crystal & symmetry & functional & result \\
\hline
VPb2Cl6 & C2/m & PBEsol+DMFT & max. long-lived d moment (PM state) 2.969 μ_B; maximum instantaneous local moment of a d shell 3.043 μ_B \\
1T-NbS$_2$ & - & PBEsol+DMFT & max. long-lived d moment (PM state) 0.149 μ_B; maximum instantaneous local moment of a d shell 1.675 μ_B; quasiparticle mass enhancement 1.118 \\